AlCoIrTi (space group F-43m, #216), at 12 GPa by r2SCAN meta-GGA -> electronic density of states near the Fermi level (within about 0.2 eV) 0.261 states/eV per atom, mean carrier speed at the Fermi energy 4.622 10⁵ m/s, DOS spin polarization near EF 99.98 %, maximum local spin moment 1.215 Bohr magnetons
IrMgRhSc (space group F-43m, #216) by r²SCAN+SOC -> electronic density of states near the Fermi level (within about 0.2 eV) 0.395 states/eV per atom
TiIrAuCu (space group Pmmm), on the lattice of TiIrRhCu by DFT (PBEsol) -> electronic density of states near the Fermi level (within about 0.2 eV) 0.709 states/eV per atom, mean carrier speed at the Fermi energy 3.060 10⁵ m/s, Drude ħω_p (rms average over x, y and z) 4.074 eV, orientation-averaged ρλ product 11.30 10⁻¹⁶ Ω m²
MoNbPtTi (space group F-43m, #216) by DFT-LDA -> electronic density of states near the Fermi level (within about 0.2 eV) 0.992 states/eV per atom, mean carrier speed at the Fermi energy 3.226 10⁵ m/s